Computed values

Within rSCAN, NbSe3Sr (Pm-3m) is found to have a formation energy of -1.2 eV/atom.
Mg2C3 (magnesium sesquicarbide) (C2/m) was studied in DFT (r2SCAN), where its formation energy equals 0.0 eV/atom. Measurements on Mg2C3 (Pnnm) find a formation enthalpy of 79.5 kJ/mol (298 K).
Co3Fe2Mn2 (Cm) was studied in MACE-MPA-0 (machine-learned potential), where its formation energy equals 0.1 eV/atom.
Within rVV10, C18H4F4N4Se4 (P-1) is found to have a formation energy of -0.1 eV/atom.